Calculated properties

## Cs3K2ScF9 (P-3m1)
hybrid DFT (HSE06) results
sizes of the largest moments within atomic spheres (F): 0.34 μB

## Cr(SO₄)₂ (No. 146)
hybrid DFT (HSE06) results
sizes of the largest moments within atomic spheres (Cr): 2.58 μB
sizes of the largest moments within atomic spheres (O): 0.20 μB